HfZrO4 (Pc), Mn on Hf's site, net spin 4 μB at charge -1 and 5 μB at charge -2 by HISS -> ΔQ (-1/-2) 2.84 amu^½ Å, largest single-atom relaxation between charge states -1 and -2 0.22 Å
α-quartz SiO$_{2}$, Ir-for-Si substitution, net spin 1 μB at charge -2 and 2 μB at charge -3, in a metastable form at charge -2 by DD-r2SCAN (remark: the spin is unsure; an unsure charge correction) -> ΔQ (-2/-3) 3.85 amu^½ Å, largest single-atom relaxation between charge states -2 and -3 0.30 Å
V_Ga near the interface of pseudomorphic Al$_{0.5}$Ga$_{0.5}$N on GaN(0001), 6.0 Å into the Al0.5Ga0.5N from interface 2, the N face, (000-1), of GaN against Al0.5Ga0.5N, at a site bonded to 4 N by DFT-HSE06 (remark: one site in one model; the defect moves or rebonds away from this site; this method missed its lab check; includes rebonding) -> ΔQ (+3/0) 11.3 amu^½ Å
baddeleyite-type HfO$_{2}$, P-for-Hf substitution, net spin 0 μB at charge +1 and 1 μB at charge 0, in a metastable form at charge 0 by DD-r2SCAN (remark: one charge is never the lowest (negative U)) -> ΔQ (+1/0) 3.53 amu^½ Å, largest single-atom relaxation between charge states +1 and 0 0.22 Å
Si$_{2}$N$_{2}$O (Cmc2$_{1}$, orthorhombic), N vacancy, net spin 1 μB at charge 0 and 0 μB at charge -1 by DFT-HSE06 (remark: the same atoms are lower as another defect) -> ΔQ (0/-1) 1.98 amu^½ Å, largest single-atom relaxation between charge states 0 and -1 0.22 Å
diamond cubic Si (Fd-3m), interstitial Fe next to interstitial H, net spin 3 μB at charge +2 and 2 μB at charge +1, in a metastable form at charge +2 by HISS -> ΔQ (+2/+1) 2.99 amu^½ Å, largest single-atom relaxation between charge states +2 and +1 0.45 Å
alpha-Al$_{2}$O$_{3}$ (R$\bar{3}$c, rhombohedral), interstitial Ru, net spin 1 μB at charge +3 and 0 μB at charge +2, in a metastable form at charge +2 by DFT-HSE06 -> ΔQ (+3/+2) 0.99 amu^½ Å, largest single-atom relaxation between charge states +3 and +2 0.07 Å
α-Ge, substitutional Au, net spin 0 μB at charge +1 and 1 μB at charge 0 by DFT-r2SCAN (remark: the spin is unsure; depends on the cell's size) -> ΔQ (+1/0) 2.42 amu^½ Å, largest single-atom relaxation between charge states +1 and 0 0.09 Å
beta-Si$_{3}$N$_{4}$, Rh-for-Si substitution, net spin 0 μB at charge +1 and 1 μB at charge 0 by DD-r2SCAN -> ΔQ (+1/0) 1.53 amu^½ Å, largest single-atom relaxation between charge states +1 and 0 0.12 Å
alpha-GaN, Mn-for-Ga substitution, net spin 4 μB at charge 0 and 5 μB at charge -1 by HISS -> ΔQ (0/-1) 1.24 amu^½ Å, largest single-atom relaxation between charge states 0 and -1 0.17 Å
4H-SiC, Co-for-Si substitution, on the hexagonal site of Si, net spin 1 μB at charge 0 and 2 μB at charge -1, in a metastable form at charge -1 by DD-r2SCAN -> ΔQ (0/-1) 0.77 amu^½ Å, largest single-atom relaxation between charge states 0 and -1 0.08 Å
a Si dangling bond (backed by three O) near the interface of SiO2 on Si0.75Ge0.25(110) strained to Si, 4.3 Å into the amorphous SiO2 from interface 2 by DFT-HSE06 (remark: one site in one model; this method missed its lab check; includes rebonding) -> ΔQ (+1/0) 13.9 amu^½ Å
baddeleyite (ZrO$_{2}$), Ru-for-Zr substitution, net spin 1 μB at charge -1 and 0 μB at charge -2 by HISS -> ΔQ (-1/-2) 1.65 amu^½ Å, largest single-atom relaxation between charge states -1 and -2 0.13 Å
InGaZnO$_{4}$ (P2/m, monoclinic), Re-for-Ga substitution, with its cations ordered, net spin 0 μB at charge +4 and 1 μB at charge +3 by DFT-r2SCAN (remark: one charge would lose its carrier to a band) -> ΔQ (+4/+3) 2.39 amu^½ Å, largest single-atom relaxation between charge states +4 and +3 0.10 Å
interstitial H near the Si$_{3}$N$_{4}$/Si(001) interface, 0.5 Å into the Si from interface 1, bonded to 1 N at charge +1, bonded to 1 Si at charge -1 by DFT-HSE06 (remark: one site in one model; its depth differs with its charge; this method missed its lab check; includes rebonding) -> ΔQ (+1/-1) 4.7 amu^½ Å
HfSiO4 (I41/amd), vacancy of O, net spin 1 μB at charge +1 and 0 μB at charge 0 by HISS (remark: one charge is never the lowest (negative U)) -> ΔQ (+1/0) 3.32 amu^½ Å, largest single-atom relaxation between charge states +1 and 0 0.25 Å
V_O near the interface of m-ZrO$_{2}$ (001) over amorphous SiO$_{2}$, 4.9 Å into the amorphous SiO2 from interface 1, at a site bonded to 2 Si by DFT-HSE06 (remark: one site in one model; this method missed its lab check; includes rebonding) -> ΔQ (+2/0) 13.5 amu^½ Å